Computed values

Compound	Symmetry	System	Theory	Remark	Result
bixbyite In₂O₃	Ia-3, cubic	nearest-neighbor N_{O}–Ge_{In} pair, charge +3, spin 1/2, on the In site with 6 O at a mean 2.19 Å, about C1 symmetry, nucleus: Ge with 4 O at 1.84 to 1.93 Å and 1 N at 1.87 Å, part of the defect, 1.87 Å from the atom with the most spin	r²SCAN on HSE06 geometries	-	⁷³Ge quadrupolar coupling constant -16.2 MHz; site spin magnetisation (Voronoi-cell integration) -0.005 electrons
α-quartz GeO₂	-	nearest-neighbor Hᵢ–V_{O} pair, charge 0, spin 1/2, about C1 symmetry, nucleus: Ge with 3 O at 1.79 to 1.81 Å, with the most spin	PBEsol on HSE06 geometries	this charge is never the stable one	⁷³Ge quadrupolar coupling constant 28.5 MHz; site spin magnetisation (Voronoi-cell integration) 0.337 electrons
alpha-quartz SiO2	P3221	Ge on Si's site next to interstitial O, charge -1, spin 1/2, about C1 symmetry, nucleus: Ge with 5 O at 1.76 to 1.91 Å, part of the defect, 1.91 Å from the atom with the most spin	DD-PBE0 on HSE06 geometries	-	⁷³Ge quadrupolar coupling constant -17.6 MHz; site spin magnetisation (Voronoi-cell integration) -0.024 electrons
anatase O₂Ti	-	Ge_{Ti} defect, charge +1, spin 1/2, about Cs symmetry, nucleus: Ge with 6 O at 1.83 to 1.97 Å, part of the defect, 1.97 Å from the atom with the most spin	HSE06	-	⁷³Ge quadrupolar coupling constant 14.5 MHz; electric field gradient asymmetry parameter 0.88; site spin magnetisation (Voronoi-cell integration) -0.008 electrons; l = 0 projected spin population in the atom's PAW sphere -0.003 electrons; net p-electron spin within the atom's projector augmented-wave sphere -0.007 electrons; atomic d spin population ρd (PAW sphere) -0.002 electrons
wurtzite GaN	-	Ge_{N} defect, charge 0, spin 1/2, about C1 symmetry, nucleus: Ge with 4 Ga at 2.24 to 2.33 Å, part of the defect and with the most spin	DD-PBE0 on HSE06 geometries	-	⁷³Ge quadrupolar coupling constant -121 MHz; site spin magnetisation (Voronoi-cell integration) 0.390 electrons